Calculated properties

compound; symmetry; functional; theoretical density [g/cm^3]; average nearest-neighbor distance [Å]; a-axis lattice constant [Å]; length of lattice vector c [Å]; mean distance d_avg of the 6 nearest atoms from the Ti site [Å]
TiNbP2; R3m; r²SCAN; 5.318; 2.478; 3.485; 18.06; 2.494